DFT results

compound; space group; case; functional; remark; work function [eV]
Al3Sc(111); Pm-3m, No. 221; -; rev-vdW-DF2; not checked against measurements; 4.44
CuAl2(110); I4/mcm, No. 140; outer planes as cut: Al/Al2/Al/Cu2 at depths of 0.0/1.4/2.7/3.5 Å, axes: 6.0 × 6.0 × 4.9 Å; r2SCAN+rVV10//rev-vdW-DF2; not checked against measurements; 4.33
Rh2Si; Pnma; (101) surface, outer planes as cut: Si/Rh/Rh/Rh at depths of 0.0/0.2/0.5/0.7 Å, number 1 by rising energy of 2 such terminations, which differ deeper down, axes: 5.5 × 3.9 × 7.4 Å; r2SCAN+rVV10//rev-vdW-DF2; not checked against measurements; 4.86
PtAl2(311); Fm-3m, No. 225; outer planes as cut: Al/Al/Pt/Al at depths of 0.0/0.9/1.3/1.8 Å; r2SCAN+rVV10//rev-vdW-DF2; not checked against measurements; 4.16